Compound, Space group, Case, Method, Remark, Result
AgTaS3, Cmcm, -, HSE06 with spin–orbit coupling, -, thermoelectric power of the undoped crystal at 300 K with density-of-states scattering -43 μV K⁻¹; thermoelectric power of the undoped crystal at 600 K with density-of-states scattering 6 μV K⁻¹; thermoelectric power of the undoped crystal at 900 K with density-of-states scattering 28 μV K⁻¹
alpha-Pb3V2O8, C2, -, r2SCAN, signs depend on the cell's orientation, linear electro-optic coefficient r63 0.85 pm/V; linear electro-optic coefficient r32 -0.34 pm/V
strontium chromium titanium oxide Sr₃Cr₂TiO₉, C2, -, r²SCAN+U and PBEsol+U, -, highest polar longitudinal optical phonon frequency 815 1/cm
luzonite Cu₃AsS₄, -, -, HSE06 with spin–orbit coupling, -, intrinsic carrier conc. (T = 600 K) 8.1e+16 per cm³; intrinsic carrier conc. (T = 900 K) 1.8e+18 per cm³
SrYAgTe2S, Cmcm, at 600 K, r²SCAN+rVV10, -, intragranular κ_lat along the a axis (grain size 100 nm) 0.95 W/m·K; κL along b in a single 100 nm grain 0.59 W/m·K; phonon thermal conductivity in the c direction inside one 100 nm grain 0.69 W/m·K
Ga2AlN3, Imm2, -, r2SCAN, -, vibrational Helmholtz free energy at 50 K 85 meV atom⁻¹; vibrational Helmholtz free energy at 100 K 84 meV atom⁻¹; vibrational Helmholtz free energy at 200 K 79 meV atom⁻¹; vibrational Helmholtz free energy at 298 K 68 meV atom⁻¹; vibrational Helmholtz free energy at 600 K 1 meV atom⁻¹; vibrational Helmholtz free energy at 1000 K -140 meV atom⁻¹
scandium germanide Sc₁₁Ge₁₀, I4/mmm, at 300 K, r2SCAN, "metallic, and in good metals electrons carry most of the heat; the lattice part leaves out scattering by electrons, so may be too high", κ_lat 2.1 W/m·K; lattice thermal conductivity without isotope scattering 2.1 W/m·K; phonon thermal conductivity κph in grains of size 100 nm 1.6 W/m·K; lattice thermal diffusivity (D_lat) 1.0 mm²/s; constant-volume heat capacity 2.02 MJ/(m³ K); heat-capacity-weighted anharmonic linewidth (% of frequency) 1.3
copper indium gallium sulfide Cu₂InGaS₄, I4̄2m, -, r²SCAN with spin–orbit coupling, "The undoped crystal's own electrons and holes change the coefficient by 10 μV/K or more up to 10¹⁸ per cm³ at 600 K and up to 10¹⁹ at 900 K, and the second set's often at heavier doping and lower temperature too. Those values, of which some even have their sign reversed, hang on the gap, and on giving electrons and holes the same relaxation time. r2SCAN usually makes a gap too narrow. HSE06 gives these bands a gap of 1.42 eV", undoped a-axis Seebeck coefficient at 300 K -681 μV K⁻¹; undoped a-axis Seebeck coefficient at 600 K -324 μV K⁻¹; undoped a-axis Seebeck coefficient at 900 K -210 μV K⁻¹; thermoelectric power of the undoped crystal parallel to the c axis at 300 K -746 μV K⁻¹; thermoelectric power of the undoped crystal parallel to the c axis at 600 K -348 μV K⁻¹; thermoelectric power of the undoped crystal parallel to the c axis at 900 K -226 μV K⁻¹
Mg4As2O, I4/mmm, -, r2SCAN, -, highest phonon frequency ω_max 560 1/cm; highest zone-centre LO frequency 560 1/cm; first moment of the normalized phonon density of states 230 1/cm; Debye temperature ΘD based on the mean phonon frequency ⟨ω⟩ 441 K; largest frequency gap in the phonon band structure 0 1/cm; ZPVE 42.8 meV atom⁻¹
TaBaSbO₆, P3̄1c, at 600 K, r2SCAN, -, median vg of heat-carrying phonons along the κ_max direction 2.1 km s⁻¹; median heat-carrier lifetime in the most thermally conductive direction 4.3 ps
Cu2GaAlS4, I-42m, holes, r²SCAN with spin–orbit coupling, -, peak τ-scaled power factor σS²/τ at 300 K under the constraint abs(S) ≥ 100 μV K⁻¹ 10 ×10¹⁰ W/(m K² s)
MgScRhO4, Imma, -, r2SCAN, -, specific heat capacity at constant volume cV (T = 298 K) 0.546 J/(g K)
B-Nb₂O₅, -, conduction-band electrons, HSE06 with spin–orbit coupling, -, "Seebeck coefficient (1e+18 cm⁻³ doping, 300 K) -625 μV K⁻¹; Seebeck coefficient (1e+19 cm⁻³ doping, 300 K) -428 μV K⁻¹; Seebeck coefficient (1e+20 cm⁻³ doping, 300 K) -236 μV K⁻¹; Seebeck coefficient (1e+21 cm⁻³ doping, 300 K) -90 μV K⁻¹"
strontium lutetium oxide SrLu₂O₄, Fd3̄m, -, r2SCAN, -, position of the strongest infrared absorption band 270 1/cm; maximum IR mode intensity 3272 km/mol; total IR intensity 4852 km/mol; highest polar longitudinal optical phonon frequency 557 1/cm
hafnium zirconium sulfide Hf₃ZrS₈, R3̄m, -, r²SCAN with spin–orbit coupling, "The undoped crystal's own electrons and holes change the coefficient by 10 μV/K or more up to 10¹⁸ per cm³ at 900 K, and the second set's often at heavier doping and lower temperature too. Those values hang on the gap, and on giving electrons and holes the same relaxation time. r2SCAN usually makes a gap too narrow. HSE06 gives these bands a gap of 1.69 eV", thermoelectric power of the undoped crystal at 600 K with density-of-states scattering -543 μV K⁻¹; thermoelectric power of the undoped crystal at 900 K with density-of-states scattering -312 μV K⁻¹
zirconium copper silicide Zr₃Cu₄Si₂, P6̄2m, "Zr 3d core-level photoemission, reference: zirconium, in space group 194", r2SCAN, -, binding energy below the Fermi energy 179.09 eV; binding energy shift ΔEB 0.29 eV; core-level shift in the initial-state approximation 0.20 eV; final-state screening contribution to the chemical shift 0.10 eV
lanthanum copper zinc arsenide LaCuZnAs₂, P3m1, -, r2SCAN, -, highest polar longitudinal optical phonon frequency 227 1/cm
RbTmS2, R-3m, -, r²SCAN and r²SCAN+rVV10, -, highest polar longitudinal optical phonon frequency 301 1/cm
MoWSe₃S, P3m1, -, r²SCAN+rVV10, -, "u_rms,∥c(W, 298 K) 0.064 Å; rms displacement of W perpendicular to c at 298 K 0.063 Å; u_rms,∥c(Mo, 298 K) 0.065 Å; rms displacement of Mo perpendicular to c at 298 K 0.065 Å; u_rms,∥c(Se, 298 K) 0.070 Å; rms displacement of Se perpendicular to c at 298 K 0.074 Å"
Cd4TeSe3, R3m, -, HSE06 with spin–orbit coupling, -, Seebeck coefficient α at 600 K without doping -310 μV K⁻¹; Seebeck coefficient α at 900 K without doping -236 μV K⁻¹
Lu₂GeO₅, P2₁/c, at 300 K, r2SCAN, -, median mean free path of heat-carrying phonons 47 nm; median phonon group velocity (heat-carrying modes) 2.6 km s⁻¹; median phonon scattering time for heat-carrying modes 16 ps
Ca₄GeN₄, P2₁/c, -, r2SCAN, -, calcium phonon band centre 219 1/cm; germanium phonon band centre 258 1/cm; nitrogen phonon band centre 434 1/cm
lanthanum rhenium oxide La₃ReO₈, Cmcm, valence-band holes, r²SCAN with spin–orbit coupling, -, "Seebeck coefficient (1e+18 cm⁻³ doping, 900 K) 834 μV K⁻¹; Seebeck coefficient (1e+19 cm⁻³ doping, 900 K) 636 μV K⁻¹; Seebeck coefficient (1e+20 cm⁻³ doping, 900 K) 437 μV K⁻¹; Seebeck coefficient (1e+21 cm⁻³ doping, 900 K) 238 μV K⁻¹"
simmonsite AlLiNa₂F₆, -, valence-band holes, r²SCAN with spin–orbit coupling, "The holes are so heavy that they may hop rather than move in bands, which the calculation assumes", "Seebeck coefficient (1e+18 cm⁻³ doping, 300 K) 863 μV K⁻¹; Seebeck coefficient (1e+19 cm⁻³ doping, 300 K) 665 μV K⁻¹; Seebeck coefficient (1e+20 cm⁻³ doping, 300 K) 466 μV K⁻¹; Seebeck coefficient (1e+21 cm⁻³ doping, 300 K) 268 μV K⁻¹"